When a Zn atom (bonded to 4 O; 2.74 Å from the defect) at an O vacancy holding one H (charge +1; as H on metal; the missing O was bonded to 4 Zn; nearest metals Zn at 1.8 Å, Zn at 1.9 Å, Zn at 2.6 Å, Zn at 2.7 Å and Zn at 3.1 Å) in Ga-Zn-O in the amorphous phase (Ga:Zn at. ratio 1:5) is calculated with r2SCAN meta-GGA (remark: such values missed their lab check; a learned potential made the glass; the sign means little, as η is near 1), the quadrupole coupling C_Q of ⁶⁷Zn is -24.9 MHz and the field-gradient asymmetry η is 0.99.